Q: What does WC give for the (110) surface of CoCu3Al4 (space group P4/mmm) (10.3 Å film) (remark: doubtful: it includes the strain energy of another functional's geometry)?
A: The specific surface energy is 1.51 J/m2.

Q: What does PET-OMat-S (machine-learned potential) give for CdCu$_2$SiS$_3$Se (space group Cm)?
A: The frequency of the lowest Γ-point optical mode (negative values denote imaginary frequencies) is 51.60 cm^-1.

Q: What does mBEEF give for a film with its surfaces parallel to the (10$\bar{1}$1) planes of PtRh (t$_{film}$ ≈ 9 Å, surface ∥ parent {533}_cubic)?
A: The near-Fermi-level density of states (DOS, window half-width ≈ 0.2 eV) is 1.609 states/eV per atom.

Task: estimate the BEEF-vdW result for Ni$_3$W$_2$MoP$_3$ (space group Amm2).
Answer: formation energy per atom -0.41 eV per atom